Calculated properties

In5Sb2PS3 in Pmm2 by r²SCAN => directionally averaged hole effective mass (harmonic mean) 0.170 mₑ, optical transition energy (median) 4.146 eV, ΔE_mix vs. Pmm2 In5Sb3S3 and Pmm2 In5P3S3 17.10 meV atom⁻¹
ZnGeWO6 in P-31c by r²SCAN (remark: doubtful) => directionally averaged hole effective mass (harmonic mean) 1.047 mₑ
Ga2AlIn3P6 in Cm by DFT-LDA => directionally averaged hole effective mass (harmonic mean) 0.180 mₑ
CaMnCl4 in P2/m by DFT-LDA (remark: doubtful) => directionally averaged hole effective mass (harmonic mean) 1.892 mₑ
TiMg2GeN4 in Pmn21 by MN15-L => directionally averaged hole effective mass (harmonic mean) 1.437 mₑ
Mg2GaSbN4 in Pmc21 by GLLB-SC (remark: doubtful) => directionally averaged hole effective mass (harmonic mean) 1.798 mₑ
Al4ScN5 in Immm by GGA-PBEsol => directionally averaged hole effective mass (harmonic mean) 0.498 mₑ
SrAg2SeTe in P3m1 by GGA-PBEsol (remark: doubtful: the gap is so narrow that the bands may be inverted) => directionally averaged hole effective mass (harmonic mean) 0.138 mₑ
SnTeS4 in Pmn21 by DFT-LDA => directionally averaged hole effective mass (harmonic mean) 0.689 mₑ
GaScY2N4 in C2/m by r²SCAN => directionally averaged hole effective mass (harmonic mean) 0.513 mₑ
IrSbTe in P213 by GGA-PBEsol => directionally averaged hole effective mass (harmonic mean) 0.275 mₑ
CdHg3Ge2Te8 in C2 by r²SCAN => directionally averaged hole effective mass (harmonic mean) 0.204 mₑ, ΔE_mix vs. I-42m Hg2GeTe4 and I-42m Cd2GeTe4 0.608 meV atom⁻¹
PbGeTeO6 in P312 by N12 => directionally averaged hole effective mass (harmonic mean) 0.692 mₑ
Se3S in P1 by rev-vdW-DF2 => directionally averaged hole effective mass (harmonic mean) 0.762 mₑ, mixing enthalpy (reference states: Se and S, both in space group C2221) 17.60 meV atom⁻¹
HgCd2SSe2 in P3m1 by r²SCAN => directionally averaged hole effective mass (harmonic mean) 0.131 mₑ
PdCs2TeSe in Pmc21 by r2SCAN+D3(BJ) => directionally averaged hole effective mass (harmonic mean) 1.893 mₑ
VTaMgO6 in Cm by GGA-PBEsol (remark: doubtful: two programs disagree under PBEsol) => directionally averaged hole effective mass (harmonic mean) 2.114 mₑ
germanium diiodide (GeI2) in R-3m, sheet, 3 ML by DFT-LDA => directionally averaged hole effective mass (harmonic mean) 1.210 mₑ
Ba4PBr5 in Immm by r²SCAN (remark: doubtful) => directionally averaged hole effective mass (harmonic mean) 2.821 mₑ
Ga6Al4P8SbAs in Pm by r²SCAN => directionally averaged hole effective mass (harmonic mean) 0.245 mₑ, ΔE_mix vs. R3m Ga3Al2P4As and R3m Ga3Al2P4Sb 1.099 meV atom⁻¹
CuAgAs2O4 in P1 by GGA-PBEsol => directionally averaged hole effective mass (harmonic mean) 1.397 mₑ, Hill shear modulus 15.06 GPa, Young's modulus (Voigt–Reuss–Hill average) 38.76 GPa, highest zone-center phonon frequency of the computed cell 742.1 cm^-1, ΔE_mix vs. C2 CuAsO2 and C2 AgAsO2 30.86 meV atom⁻¹
AlIn4P3Sb2 in I-4m2 by GGA-PBEsol (remark: doubtful: the gap is so narrow that the bands may be inverted) => directionally averaged hole effective mass (harmonic mean) 0.064 mₑ
Ca4BaTeSe4 in C2/m by r²SCAN => directionally averaged hole effective mass (harmonic mean) 0.482 mₑ, ΔE_mix vs. C2/m BaCa4Te5 and C2/m BaCa4Se5 8.917 meV atom⁻¹
Ga2Ba2O5 in C2/m by WC (remark: doubtful) => directionally averaged hole effective mass (harmonic mean) 1.275 mₑ
Ta2Sr3Ba3N6 in Pm by GGA-PBEsol (remark: doubtful) => directionally averaged hole effective mass (harmonic mean) 1.489 mₑ
FrICl2 in R-3m by rVV10 => directionally averaged hole effective mass (harmonic mean) 1.651 mₑ
Cu2MgSiS2TeSe in Cm by optPBE-vdW (remark: doubtful) => directionally averaged hole effective mass (harmonic mean) 0.623 mₑ
ZnAgAsO4 in I-4 by DFT-LDA (remark: doubtful) => directionally averaged hole effective mass (harmonic mean) 2.082 mₑ
ZnCdMgS3 in P63mc by GGA-PBEsol => directionally averaged hole effective mass (harmonic mean) 0.490 mₑ, Hill shear modulus 21.23 GPa, Young's modulus (Voigt–Reuss–Hill average) 57.34 GPa, elastic modulus C11 93.66 GPa, elastic modulus C12 52.18 GPa
SnSi5Ge8 in Cm by r²SCAN => directionally averaged hole effective mass (harmonic mean) 0.136 mₑ, ΔE_mix vs. C2/m Sn3Ge4 and C2/m Si3Ge4 19.04 meV atom⁻¹
BaSrLi2Bi2Te6 in Pm by GGA-PBEsol => directionally averaged hole effective mass (harmonic mean) 0.619 mₑ, ΔE_mix vs. P21/m BaLiBiTe3 and P21/m SrLiBiTe3 2.284 meV atom⁻¹
Ni2TiHfSi2 in R3m by GAM => directionally averaged hole effective mass (harmonic mean) 0.820 mₑ